First-principles data

We ran r²SCAN on YSc₂HfAs₄ (P2/m) and found that its resistivity–mean free path product along the worst axis is 23.9 ×10⁻¹⁶ Ω m².